We ran DFT-r2SCAN on Ba$_2$Pd$_6$AlB (R$\bar{3}$m) and found that its quadrupole coupling size (Pd) is 127 MHz, its highest NQR line (Pd) is 37.8 MHz, its field gradient Vzz (Al) is -4.86 ×10²¹ V/m², its field gradient's asymmetry (Al) is 0.00, its quadrupole coupling size (Al) is 17.2 MHz and its highest NQR line (Al) is 5.17 MHz. We ran r²SCAN shifted to the HSE06 gap on GaSiO$_3$ (P$\bar{3}$1m) and found that its refractive index at 589 nm (across c) is 1.79 and its refractive index at 589 nm (along c) is 1.84. We ran DFT-r2SCAN on Y2Ir4Ge3Si (P-4m2) and found that its elastic constant (C11) is 242 GPa, its elastic constant (C12) is 146 GPa, its elastic constant (C13) is 143 GPa, its elastic constant (C33) is 268 GPa, its elastic constant (C44) is 55.9 GPa and its elastic constant (C66) is 52.7 GPa. We ran r²SCAN+U on gadolinite-(Y) (Y$_2$Be$_2$FeSi$_2$O$_{10}$) and found that its elastic constant (C46) is 6.6 GPa. When Y$_6$AgSi$_2$S$_{14}$ (P1) is calculated with DFT-r2SCAN, the mean electron effective mass is 13.00 m_e. We ran DFT-r2SCAN on Sr$_3$Au$_3$Ga$_8$ (C2/m) and found that its states at the Fermi level per eV per atom of its element (Sr 4d) is 0.31, its states at the Fermi level per eV per atom of its element (Au 5d) is 0.087, its states at the Fermi level per eV per atom of its element (Ga 4s) is 0.059 and its states at the Fermi level per eV per atom of its element (Ga 4p) is 0.29. When Ba$_3$YIn$_4$ (P4/mmm) is calculated with DFT-r2SCAN, the volume is 35 Å³/atom. When C$_{10}$H$_{10}$ClCrNO$_3$ (P$\bar{1}$) is calculated with r²SCAN+rVV10, the mean Bader basin volume (N) is 13.8 Å³, the mean Bader basin volume (H) is 5.8 Å³, the mean Bader basin volume (Cr) is 7.8 Å³, the mean Bader basin volume (C) is 10.5 Å³, the mean Bader basin volume (O) is 18.6 Å³ and the mean Bader basin volume (Cl) is 32.3 Å³. We ran r²SCAN+rVV10 on RbK3Na2Bi2 (P3m1) and found that its mean electron effective mass is 0.11 m_e. When TlAcS$_2$ (R$\bar{3}$m) is calculated with r²SCAN+rVV10, the mean electron effective mass is 0.94 m_e. We ran r²SCAN+U+rVV10 on K$_3$TlMn$_2$Br$_8$ (P$\bar{3}$m1) and found that its nearest neighbours (Mn–Br) is 2.43 Å, its nearest neighbours (K–Br) is 3.09 Å and its nearest neighbours (Tl–Br) is 3.12 Å. When ScAgSi (Pnma) is calculated with DFT-r2SCAN, the sunlight absorbed by an opaque piece is 47 %, the daylight through a 10 nm film is 21 %, the width of hyperbolic range is 0.00 eV and the mean interband ε2 from 800 to 2500 nm is 23. We ran DFT-r2SCAN on hexagonal Laves phase MoBe$_2$ and found that its field gradient Vzz (Mo) is -0.70 ×10²¹ V/m², its field gradient's asymmetry (Mo) is 0.00, its quadrupole coupling size (Mo) is 0.372 MHz and its highest NQR line (Mo) is 0.112 MHz. We ran DFT-HSE06 on CaY$_4$S$_7$ (Cm) and found that its theoretical least direct gap is 2.37 eV and its theoretical band gap with spin-orbit coupling is 1.94 eV. We ran DFT-r2SCAN on Sc$_4$FeRh$_5$ (P4/mmm) and found that its states at the Fermi level is 0.33 per eV per atom. When Li$_2$As (P$\bar{6}$2c) is calculated with DFT-r2SCAN, the states at the Fermi level per eV per atom of its element (As 4s) is 0.005 and the states at the Fermi level per eV per atom of its element (As 4p) is 0.47. When BaMnP$_2$S$_8$ (P$\bar{3}$) is calculated with DFT-r2SCAN, the effective density of valence states at 300 K is 4.6e+19 per cm³, the distance to the next valence band of its spin is 0.17 eV and the distance to the valence top of the other spin is 0.06 eV. When ordered SrSn$_{0.25}$Si$_{0.75}$ (Pmm2) is calculated with DFT-HSE06, the theoretical band gap is 0.0 eV. When TiMnGa2 (P4/mmm) is calculated with DFT-r2SCAN, the interband ε2 (3 eV) is 16 and the interband ε2 (5 eV) is 11. We ran DFT-r2SCAN on CoPaNpS$_4$ (P$\bar{1}$) and found that its distance to the next valence band of its spin is 0.55 eV. When MgMnGeO$_4$ (Imma) is calculated with r²SCAN+U, the electron mass (along b) is 0.33 m_e, the electron mass (along c) is 0.37 m_e and the electron mass (along a) is 0.38 m_e. We ran r²SCAN+rVV10 shifted to the HSE06 gap on CsKTcI$_6$ (P312) and found that its theoretical onset above band gap is 0.05 eV, its onset of direct absorption at 10 per μm is 2.38 eV, its direct absorption at 589 nm is 0.00 per μm and its efficiency of an ideal solar cell 0.5 μm thick by direct absorption is 17.0 %. We ran DFT-r2SCAN on BaAl$_2$P$_2$ (P2$_1$/m) and found that its elastic constant (C44) is 23.0 GPa, its elastic constant (C55) is 28.2 GPa, its elastic constant (C66) is 58.8 GPa, its elastic constant (C15) is -1.9 GPa, its elastic constant (C25) is -0.2 GPa and its elastic constant (C35) is -14.1 GPa. When Nb$_2$Ru$_5$SnB$_2$ (P4/mbm) is calculated with DFT-r2SCAN, the states at the Fermi level per eV per atom of its element (Nb 4d) is 0.63, the states at the Fermi level per eV per atom of its element (Ru 4d) is 0.29, the states at the Fermi level per eV per atom of its element (Sn 5s) is 0.009, the states at the Fermi level per eV per atom of its element (Sn 5p) is 0.057 and the states at the Fermi level per eV per atom of its element (B 2p) is 0.072.